Calculated properties

Sn at the Σ3 (112) coherent twin (symmetric tilt about [1-10]) in bcc Mo, 1.37 solutes per nm² of boundary; DFT (PBEsol) (remark: the same calculation in r2SCAN missed its lab check); lowest segregation energy E_seg,min with respect to the most stable solute site in bulk Mo (negative if bound) -0.24 eV